Simulation summary

| formula | case | theory | remark | reaction energy of filling the O vacancy (negative if favourable) (from ½N2, charge 0 when empty and -1 when filled, Fermi level at the conduction band minimum) [eV] | reaction energy of filling the O vacancy (negative if favourable) (from ½N2, charge +2 when empty and -1 when filled, Fermi level at the conduction band minimum) [eV] |
|---|---|---|---|---|---|
| N-for-O substitution in amorphous Ga-Zn oxide with 1 Ga to every 1 Zn | at an O site with original Ga–O bond lengths of 1.85, 1.86 and 1.87 Å | r2SCAN meta-GGA | a learned potential made the glass; not checked against measurements, and a related check on crystals missed; one site in one model | -0.10 | -1.38 |